TiNb3C4 (space group Pm-3m), on the lattice of Nb3CrC4
functional: HSE06
lowest optical phonon frequency at Γ (imaginary shown as negative): 230.1 1/cm

LuAlO3 (space group P21/m)
functional: r2SCAN
lowest optical phonon frequency at Γ (imaginary shown as negative): 81.00 1/cm

h-BN (space group P63/mmc)
functional: rev-vdW-DF2
lowest optical phonon frequency at Γ (imaginary shown as negative): 49.76 1/cm

SrCaCd2 (space group Fm-3m), on the lattice of SrCaAg2
functional: HSE06
lowest optical phonon frequency at Γ (imaginary shown as negative): 66.44 1/cm

Y2LiSb4 (space group P-4m2)
functional: PET-OMAD-S (machine-learned potential)
lowest optical phonon frequency at Γ (imaginary shown as negative): 60.12 1/cm

AlVO4 (space group F-43m)
functional: HSE06
lowest optical phonon frequency at Γ (imaginary shown as negative): 24.65 1/cm

Li2AlGaSe4 (space group I-4)
functional: PBEsol
lowest optical phonon frequency at Γ (imaginary shown as negative): 69.30 1/cm
mean electronic dielectric constant ε∞: 5.550
polarization-averaged long-wavelength refractive index: 2.356
linear birefringence (e-ray index minus o-ray index): 0.075

BaSrLa4Cd2O10 (space group I422), on the lattice of BaSrLa4Zn2O10
functional: PBEsol
lowest optical phonon frequency at Γ (imaginary shown as negative): 15.12 1/cm
mean electronic dielectric constant ε∞: 5.062
polarization-averaged long-wavelength refractive index: 2.250
linear birefringence (e-ray index minus o-ray index): -0.029

CuSiO3 (space group Pmma), +1% biaxial strain parallel to (001), zero out-of-plane strain
functional: r2SCAN+D3(BJ)
remark: not the ground state
lowest optical phonon frequency at Γ (imaginary shown as negative): 38.37 1/cm

CdGa4P4Se (space group R3m), on the lattice of CdGa4As4Se
functional: PET-OMat-S+D3(BJ) (machine-learned potential)
lowest optical phonon frequency at Γ (imaginary shown as negative): 34.07 1/cm

CdAl4As4S (space group R3m), +1% biaxial strain parallel to (10-10), zero out-of-plane strain
functional: r2SCAN
lowest optical phonon frequency at Γ (imaginary shown as negative): 42.88 1/cm

Na3Ag3Sb2 (space group R-3m)
functional: PBEsol
lowest optical phonon frequency at Γ (imaginary shown as negative): 43.37 1/cm

LuSc2InN4 (space group Pmmm)
functional: PET-OMat-S (machine-learned potential)
lowest optical phonon frequency at Γ (imaginary shown as negative): 110.8 1/cm
mean phonon thermal conductivity κph at a temperature of 300 K: 9.055 W/mK
direction-averaged lattice contribution to the thermal conductivity at 300 K with every element isotopically pure: 9.059 W/mK

BaSrCuAs2 (space group Cmc21)
functional: HSE06
remark: doubtful: this method may have relaxed the cell to another structure than the given one
lowest optical phonon frequency at Γ (imaginary shown as negative): 40.61 1/cm

Hf2SnS3Se3 (space group P3m1), +1.5% biaxial strain parallel to (0001)
functional: rVV10
lowest optical phonon frequency at Γ (imaginary shown as negative): 18.70 1/cm

Sc2ZnSiO6 (space group R3)
functional: r2SCAN
lowest optical phonon frequency at Γ (imaginary shown as negative): 69.31 1/cm
mean electronic dielectric constant ε∞: 3.992
polarization-averaged long-wavelength refractive index: 1.998
linear birefringence (e-ray index minus o-ray index): -0.054

NbCdI4 (space group C2/m), with the lattice vectors of VCdI4
functional: rVV10
remark: doubtful: the cells may be in different spin or electronic states, so their differences needn't come from the stated change
lowest optical phonon frequency at Γ (imaginary shown as negative): 40.82 1/cm

Ga2Al2PBi3 (space group P3m1)
functional: PBEsol
lowest optical phonon frequency at Γ (imaginary shown as negative): 23.31 1/cm

Ca2PdPtN2 (space group Pmmm)
functional: PBEsol
lowest optical phonon frequency at Γ (imaginary shown as negative): 72.53 1/cm

CsRb5Au2Br4 (space group C2/m), -1.5% biaxial strain parallel to (001), zero out-of-plane strain
functional: PBEsol
lowest optical phonon frequency at Γ (imaginary shown as negative): 32.04 1/cm
mean electronic dielectric constant ε∞: 3.049
polarization-averaged long-wavelength refractive index: 1.746

TiZn5Sb (space group P4/mmm)
functional: PBEsol
lowest optical phonon frequency at Γ (imaginary shown as negative): 78.87 1/cm
basal-plane resistivity due to electron-phonon scattering at 300 K: 23.37 μΩ·cm
phonon resistivity ρph parallel to c at T = 300 K: 30.19 μΩ·cm
electron-phonon coupling constant λ: 0.429
mean free path le of conduction electrons at 300 K: 5.536 nm

SnSiC (space group P-3m1), uniaxial [1-100] strain of -1.5%
functional: r2SCAN
lowest optical phonon frequency at Γ (imaginary shown as negative): 76.86 1/cm

TaIr2Cu (space group I4/mmm), -1.6% biaxial strain parallel to (001)
functional: PBEsol
lowest optical phonon frequency at Γ (imaginary shown as negative): 133.3 1/cm

TiRhCu (space group C2/c), +1.5% biaxial strain parallel to (010)
functional: r2SCAN
lowest optical phonon frequency at Γ (imaginary shown as negative): 53.80 1/cm